GaInS₂, two-dimensional (2D) nanosheet, parallel-stacked bilayer with S in the hollow position
functional: r2SCAN+D4
remark: doubtful
electron affinity: 4.1 eV

CuAu₃Sb₄ (No. 10)
functional: r2SCAN+rVV10
density of states within about 0.4 eV of the Fermi level: 0.411 states/eV per atom